{"compound": "(Lu, Ta):HfO2, antipolar orthorhombic Pbca, Lu/(all cations) = 3.12%, Ta/(all cations) = 3.12%", "system": "unstressed, disorder represented by a single Hf30LuTaO64 quasirandom cell", "method": "HSE06 on r²SCAN+rVV10 geometries", "remark": "not checked against measurements", "calculated band gap (counting any defect levels) [eV]": 5.44}
{"compound": "Mo(NtBu)2(NMe2)2 adsorbed on Si0.5Ge0.5(100)-(2×1), with one H on each dimer atom", "system": "non-dissociative adsorption, θ = 0.41 nm⁻²", "method": "rev-vdW-DF2//r²SCAN+rVV10", "remark": "not checked against measurements; one random arrangement of the alloy", "energy of adsorption, negative when adsorption is favorable [eV]": -0.63}
{"compound": "interstitial H atom in the vicinity of the a-HfO2/a-InGaZn4O7 interface", "system": "distance to interface 1 = 5.8 Å, in a-InGaZn4O7, CN(O) = 1 at q = +1, CN(In) = 1 at q = -1, E_F - E_VBM(a-InGaZn4O7) = 0, μ referenced to H2 molecules", "method": "hybrid DFT (HSE06)", "remark": "one site in one model; not checked against measurements", "defect formation energy in charge state +1 [eV]": -2.58, "defect formation energy in charge state -1 [eV]": 3.78}
{"compound": "amorphous In-Ga-Zn oxide (In:Ga:Zn = 1:1:4)", "system": "O atom (bonded to 2 Ga and 2 Zn; 3.24 Å from the defect) at interstitial H (charge +1; as a hydroxyl; nearest metals Zn at 2.4 Å, Ga at 2.5 Å, Zn at 2.7 Å, Zn at 2.7 Å and Zn at 2.7 Å)", "method": "HSE06 on r²SCAN geometries", "remark": "such values missed their lab check; a learned potential made the glass; includes a lasting rearrangement of the glass", "¹⁷O quadrupole coupling constant (C_Q) [MHz]": 3.91}
{"compound": "third intermediate in the aqueous cleavage of the Si-N bond of Si(SiH3)(NH2)2-NHSiH3 (a cluster model of silicon-rich nitride) by acid hydrolysis with H3O⁺", "system": "3 further explicit waters, etchant at 1 mol/L, associative path; at this point: adduct", "method": "B3LYP-D4/C-PCM", "internuclear distance of the scissile Si–N bond to the leaving group [Å]": 2.042, "internuclear separation R(Si–O) of the new bond [Å]": 1.655, "entering group–reaction centre–leaving group bond angle [deg]": 85}
{"compound": "MoI4 + SiH2Cl2 → MoClI3 + SiH2ClI (gas-phase ligand exchange)", "method": "PW6B95-D3(BJ)//ωB97X-D3(BJ)", "remark": "not checked against measurements", "enthalpy change of the reaction at 298 K [kJ/mol]": 27.5}
{"compound": "In-Ga-Zn oxide (amorphous, 1:3:6 metal atomic ratio)", "system": "O atom (bonded to 1 Ga and 3 Zn; 2.83 Å from the defect) at an O vacancy (charge 0; the missing O was bonded to 2 Ga and 2 Zn; nearest metals Ga at 1.4 Å, Ga at 1.6 Å, Zn at 2.1 Å, Zn at 2.5 Å and Zn at 3.3 Å)", "method": "DFT (r2SCAN)", "remark": "not checked against measurements; a learned potential made the glass; with the core hole its sign may differ", "initial-state O 1s core-level binding energy shift relative to the O average in the defect-free film [eV]": -0.07, "defect-induced initial-state shift in the O 1s binding energy of the same atom [eV]": -0.06}
{"compound": "sapphire (Al2O3)", "system": "Au_i, spin state with total moment 1 μB for defect charge 0 and 0 μB for defect charge -1", "method": "hybrid DFT (HSE06)", "remark": "one charge is never the lowest (negative U); such energies were too low in their lab check", "vertical transition energy for radiative electron capture, initial charge state 0 [eV]": 1.22, "vertical optical transition energy for electron ionization at q = -1 [eV]": 4.38, "E_em^vert (h⁺ capture, initial q = -1) [eV]": 3.73, "vertical excitation energy from the VBM to the defect level, initial charge state 0 [eV]": 6.89}
{"compound": "oxidative addition Ru(CO)3(g) + CH3OH(g) → RuH(CH3O)(CO)3(g)", "method": "PBE0-D3(BJ)//ωB97X-D3(BJ)", "remark": "the same calculation in ωB97M-V missed its lab check on activation energies", "Δ‡H at 298 K (singlet PES, referenced to separated reactants) [kJ/mol]": -12.7}
{"compound": "polar orthorhombic HfO2 (space group 29) with cation-site Be at 3.12% and compensating O vacancies on 1.56% of the O sublattice", "system": "unstressed, disorder represented by a single Hf31BeO63 quasirandom cell", "method": "DFT (LDA)", "remark": "not checked against measurements", "Hill average of the bulk modulus, K_H [GPa]": 221, "G_VRH [GPa]": 110}
{"compound": "bare W(110) versus amorphous Si3N4 with 4.3 NH2 and 4.3 NH per nm²", "system": "initial uptake of bis(tert-butylimido)bis(dimethylamido)molybdenum with no inhibitor, precursor at 10 Pa", "method": "transition-state theory on r²SCAN+rVV10 (no better than guessing on published processes)", "remark": "this method missed its lab check on sticking probabilities; first steps on ideal surfaces, not a film's selectivity; one patch of a glass that a learned potential made; the slab has a lower form; this approach missed its lab check on selectivity; uptake on W(110) may be too high", "log10 of the uptake rate ratio of W(110) to Si3N4 at 150 °C": 4.6, "log10 of the uptake rate ratio of W(110) to Si3N4 at 250 °C": 5.5, "log10 of the uptake rate ratio of W(110) to Si3N4 at 350 °C": 6.0}
{"compound": "In-Ga-Zn oxide (amorphous, 2:1:3 metal atomic ratio)", "system": "In atom (bonded to 5 O; 3.03 Å from the defect) at interstitial H (charge +1; as a hydroxyl; nearest metals Zn at 2.5 Å, In at 2.7 Å, In at 2.7 Å, In at 2.7 Å and Zn at 2.9 Å)", "method": "DFT (r2SCAN)", "remark": "not checked against measurements; a learned potential made the glass; includes a lasting rearrangement of the glass; without the cell's charged background, about 0.2 eV higher per unit of positive charge; with the core hole its sign may differ", "initial-state In 1s core-level binding energy shift relative to the In average in the defect-free film [eV]": 0.03, "defect-induced initial-state shift in the In 1s binding energy of the same atom [eV]": 0.10}
{"compound": "single gas-phase pair of neutral Cu and Os atoms", "system": "collision: head-on, energy: CM frame, electronic state: lowest found", "method": "scalar-relativistic LDA", "remark": "not checked against measurements", "distance of closest approach r_0 at E = 300 eV [Å]": 0.864, "distance of closest approach r_0 at E = 1000 eV [Å]": 0.653, "distance of closest approach r_0 at E = 3000 eV [Å]": 0.4795}
{"compound": "clean Si(001)-2×1", "system": "band of the Ge-H stretch of GeH bonded to three Si (one mode per cell) at the reacting site after the step AsH3(g) → AsH2* + H* (at the two atoms of one dimer (bare Si and bare Ge)), 2.4 nm² cell", "method": "rev-vdW-DF2", "remark": "the product may have lower forms", "harmonic frequency [cm^-1]": 1984}
{"compound": "Al3Lu", "space_group": "#221", "method": "RPBE + defect scattering theory", "remark": "not checked against measurements; this defect holds the excess only above a site fraction of about 8e-07 at 400 °C", "ρ_0 per at.% excess Lu (dilute limit, Lu_Al antisites) [micro-ohm cm]": 16.8}
{"compound": "a-InGaZnO4 model prepared by cooling at 270 K/ps", "system": "O atom (bonded to 1 In and 2 Zn; 3.49 Å from the defect) at interstitial H (charge +1; as a hydroxyl; nearest metals In at 2.4 Å, In at 2.6 Å, Zn at 2.8 Å, Zn at 2.8 Å and Ga at 2.8 Å)", "method": "DFT (r2SCAN)", "remark": "not checked against measurements; a learned potential made the glass; without the cell's charged background, about 0.2 eV higher per unit of positive charge; with the core hole its sign may differ", "initial-state O 1s core-level binding energy shift relative to the O average in the defect-free film [eV]": -0.38, "defect-induced initial-state shift in the O 1s binding energy of the same atom [eV]": 0.16}